{"formula": "cesium potassium scandium hydride Cs2KScH6", "sg": "#225", "xc": "HSE06", "calculated band gap [eV]": 4.28}